Nb2Ta2CN3 [#156] was studied in PBEsol, where its elastic constant C33 equals 778.8 GPa, its elastic constant C44 equals 229.2 GPa, its Poisson's ratio (Hill average) equals 0.238, its longitudinal speed of sound in a polycrystal equals 7.287 km/s, its transverse speed of sound in a polycrystal equals 4.275 km/s and its elastic Debye temperature equals 637.4 K. Pt2SSe2Te [P3m1] was studied in rVV10, where its elastic constant C33 equals 41.84 GPa, its elastic constant C44 equals 25.75 GPa and its Poisson's ratio (Hill average) equals 0.268. InAsO4 (indium(III) arsenate) [#88] was studied in LDA, where its elastic constant C33 equals 196.2 GPa, its elastic constant C44 equals 41.38 GPa, its Poisson's ratio (Hill average) equals 0.354, its longitudinal speed of sound in a polycrystal equals 6.177 km/s, its transverse speed of sound in a polycrystal equals 2.939 km/s and its elastic Debye temperature equals 448.6 K. Within PBEsol, MoRh2Al3 [#123] is found to have an elastic constant C33 of 261.0 GPa, an elastic constant C44 of 126.1 GPa and a Poisson's ratio (Hill average) of 0.346. Within PBEsol, CaCu2SiAs [#107] is found to have an elastic constant C33 of 182.5 GPa, an elastic constant C44 of 62.39 GPa, a Drude plasma energy (mean over directions) of 4.627 eV, a Drude plasma energy (in the basal plane) of 4.896 eV, a Drude plasma energy (along c) of 4.037 eV and a resistivity times mean free path, ρλ (mean over directions) of 18.77 10⁻¹⁶ Ω m². Sc2O2ClBr [#99] was studied in SOGGA, where its elastic constant C33 equals 12.97 GPa, its elastic constant C44 equals 6.39 GPa and its Poisson's ratio (Hill average) equals 0.222. Within PBEsol, Lu4SnC2Bi [#187] is found to have an elastic constant C33 of 180.5 GPa, an elastic constant C44 of 52.27 GPa, a Poisson's ratio (Hill average) of 0.227, a longitudinal speed of sound in a polycrystal of 3.999 km/s, a transverse speed of sound in a polycrystal of 2.377 km/s and an elastic Debye temperature of 288.0 K. Within PBEsol, Y2Sc2Ge2N [#139] is found to have an elastic constant C33 of 192.4 GPa, an elastic constant C44 of 47.64 GPa, a Poisson's ratio (Hill average) of 0.229, a longitudinal speed of sound in a polycrystal of 6.028 km/s, a transverse speed of sound in a polycrystal of 3.574 km/s and an elastic Debye temperature of 438.5 K. Within PBEsol, PdNiSi [#129] is found to have an elastic constant C33 of 365.0 GPa, an elastic constant C44 of 82.27 GPa, a Drude plasma energy (mean over directions) of 3.585 eV, a Drude plasma energy (in the basal plane) of 3.689 eV, a Drude plasma energy (along c) of 3.367 eV and a resistivity times mean free path, ρλ (mean over directions) of 26.35 10⁻¹⁶ Ω m². Ca2PdIn [#123] was studied in PBEsol, where its elastic constant C33 equals 53.02 GPa, its elastic constant C44 equals 29.97 GPa, its Drude plasma energy (mean over directions) equals 5.804 eV, its Drude plasma energy (in the basal plane) equals 5.600 eV, its Drude plasma energy (along c) equals 6.192 eV and its resistivity times mean free path, ρλ (mean over directions) equals 12.11 10⁻¹⁶ Ω m². Within PBEsol, SrMgZn2Ge2 [P-3m1] is found to have an elastic constant C33 of 58.16 GPa, an elastic constant C44 of 31.97 GPa, a Drude plasma energy (mean over directions) of 3.332 eV, a Drude plasma energy (in the basal plane) of 3.688 eV, a Drude plasma energy (along c) of 2.471 eV and a resistivity times mean free path, ρλ (mean over directions) of 28.30 10⁻¹⁶ Ω m². Sc3In2GaN6 [P-3m1] was studied in PBEsol, where its elastic constant C33 equals 377.9 GPa, its elastic constant C44 equals 83.51 GPa, its Poisson's ratio (Hill average) equals 0.283, its longitudinal speed of sound in a polycrystal equals 7.318 km/s, its transverse speed of sound in a polycrystal equals 4.023 km/s and its elastic Debye temperature equals 594.6 K. Within PBEsol, Si3Ge2Sn [#156] is found to have an elastic constant C33 of 155.2 GPa, an elastic constant C44 of 40.63 GPa, a Poisson's ratio (Hill average) of 0.253, a Vickers hardness (empirical estimate) of 6.378 GPa, a longitudinal speed of sound in a polycrystal of 5.524 km/s and a transverse speed of sound in a polycrystal of 3.175 km/s. Within PBEsol, Cd4MgSe5 [#166] is found to have an elastic constant C33 of 109.9 GPa, an elastic constant C44 of 36.26 GPa, a Poisson's ratio (Hill average) of 0.294, a longitudinal speed of sound in a polycrystal of 4.170 km/s, a transverse speed of sound in a polycrystal of 2.253 km/s and an elastic Debye temperature of 267.6 K. Within HSE06, LaAuAs [#194] is found to have an elastic constant C33 of 113.2 GPa, an elastic constant C44 of 47.68 GPa, a Poisson's ratio (Hill average) of 0.279, a longitudinal speed of sound in a polycrystal of 4.001 km/s, a transverse speed of sound in a polycrystal of 2.216 km/s and an elastic Debye temperature of 255.6 K. Within PBEsol, Pt2Cu3Al3 [#189] is found to have an elastic constant C33 of 255.1 GPa, an elastic constant C44 of 67.12 GPa, a Poisson's ratio (Hill average) of 0.332, a longitudinal speed of sound in a polycrystal of 4.966 km/s, a transverse speed of sound in a polycrystal of 2.488 km/s and an elastic Debye temperature of 346.1 K. Ba2GaTaO6 [P4/mmm] was studied in PBEsol, where its elastic constant C33 equals 222.0 GPa, its elastic constant C44 equals 106.6 GPa, its Poisson's ratio (Hill average) equals 0.239, its longitudinal speed of sound in a polycrystal equals 6.175 km/s, its transverse speed of sound in a polycrystal equals 3.614 km/s and its elastic Debye temperature equals 505.8 K. Within PBEsol, Zr3BN [#155] is found to have an elastic constant C33 of 273.3 GPa, an elastic constant C44 of 93.19 GPa, a Poisson's ratio (Hill average) of 0.286, a longitudinal speed of sound in a polycrystal of 6.565 km/s, a transverse speed of sound in a polycrystal of 3.594 km/s and an elastic Debye temperature of 482.9 K. YZrSnC [#164] was studied in HSE06, where its elastic constant C33 equals 206.4 GPa, its elastic constant C44 equals 67.23 GPa, its Poisson's ratio (Hill average) equals 0.237, its longitudinal speed of sound in a polycrystal equals 5.542 km/s, its transverse speed of sound in a polycrystal equals 3.252 km/s and its elastic Debye temperature equals 396.0 K. LaRhGa3 [#107] was studied in PBEsol, where its elastic constant C33 equals 145.3 GPa, its elastic constant C44 equals 34.50 GPa, its Poisson's ratio (Hill average) equals 0.349, its longitudinal speed of sound in a polycrystal equals 4.210 km/s, its transverse speed of sound in a polycrystal equals 2.026 km/s and its elastic Debye temperature equals 252.8 K. Within PBEsol, Ta3NbTi2C6 [#156] is found to have an elastic constant C33 of 563.0 GPa, an elastic constant C44 of 249.2 GPa, a Poisson's ratio (Hill average) of 0.206, a longitudinal speed of sound in a polycrystal of 7.666 km/s, a transverse speed of sound in a polycrystal of 4.664 km/s and an elastic Debye temperature of 697.7 K. Within SG4, LiSr2CuO4 [P4/mmm] is found to have an elastic constant C33 of 181.3 GPa, an elastic constant C44 of 48.80 GPa, a Poisson's ratio (Hill average) of 0.262, a longitudinal speed of sound in a polycrystal of 5.922 km/s, a transverse speed of sound in a polycrystal of 3.362 km/s and an elastic Debye temperature of 473.4 K. Within r²SCAN, Hf2TiTaN [#123] is found to have an elastic constant C33 of 268.7 GPa, an elastic constant C44 of 121.1 GPa, a Drude plasma energy (mean over directions) of 4.384 eV, a Drude plasma energy (in the basal plane) of 4.426 eV, a Drude plasma energy (along c) of 4.300 eV and a resistivity times mean free path, ρλ (mean over directions) of 12.25 10⁻¹⁶ Ω m². KNaTeBr6 [P312] was studied in LDA, where its elastic constant C33 equals 23.08 GPa, its elastic constant C44 equals 5.53 GPa, its Poisson's ratio (Hill average) equals 0.432, its longitudinal speed of sound in a polycrystal equals 2.375 km/s, its transverse speed of sound in a polycrystal equals 0.823 km/s and its elastic Debye temperature equals 87.55 K. Within HSE06, Ca2RuGaN [#123] is found to have an elastic constant C33 of 384.1 GPa, an elastic constant C44 of 54.72 GPa, a Poisson's ratio (Hill average) of 0.249, a longitudinal speed of sound in a polycrystal of 5.709 km/s, a transverse speed of sound in a polycrystal of 3.299 km/s and an elastic Debye temperature of 411.2 K. Within PBEsol, CaPdAgSi2 [I-4m2] is found to have an elastic constant C33 of 177.0 GPa, an elastic constant C44 of 51.53 GPa, a Drude plasma energy (mean over directions) of 5.376 eV, a Drude plasma energy (in the basal plane) of 4.981 eV, a Drude plasma energy (along c) of 6.089 eV and a resistivity times mean free path, ρλ (mean over directions) of 11.93 10⁻¹⁶ Ω m². Within r2SCAN+rVV10, W3SSe5 [#156] is found to have an elastic constant C33 of 41.96 GPa, an elastic constant C44 of 9.96 GPa and a Poisson's ratio (Hill average) of 0.238. Within HSE06, LaMo2Si2C [#123] is found to have an elastic constant C33 of 308.4 GPa, an elastic constant C44 of 102.6 GPa, a Poisson's ratio (Hill average) of 0.241, a longitudinal speed of sound in a polycrystal of 7.009 km/s, a transverse speed of sound in a polycrystal of 4.095 km/s and an elastic Debye temperature of 535.2 K. Ti4N2AsSb [#187] was studied in PBEsol, where its elastic constant C33 equals 283.1 GPa, its elastic constant C44 equals 119.6 GPa, its Poisson's ratio (Hill average) equals 0.297, its longitudinal speed of sound in a polycrystal equals 6.609 km/s, its transverse speed of sound in a polycrystal equals 3.549 km/s and its elastic Debye temperature equals 497.7 K. Within optPBE-vdW, Ge3C [#115] is found to have an elastic constant C33 of 162.0 GPa, an elastic constant C44 of 76.64 GPa, a Poisson's ratio (Hill average) of 0.207, a Vickers hardness (empirical estimate) of 9.425 GPa, a longitudinal speed of sound in a polycrystal of 5.605 km/s and a transverse speed of sound in a polycrystal of 3.405 km/s. Within PBEsol, AlCo6P4 [P-6m2] is found to have an elastic constant C33 of 322.2 GPa, an elastic constant C44 of 79.19 GPa, a Poisson's ratio (Hill average) of 0.330, a longitudinal speed of sound in a polycrystal of 7.151 km/s, a transverse speed of sound in a polycrystal of 3.600 km/s and an elastic Debye temperature of 542.3 K. Within rVV10, BaSb2Te4 [#166] is found to have an elastic constant C33 of 48.15 GPa, an elastic constant C44 of 28.43 GPa and a Poisson's ratio (Hill average) of 0.267.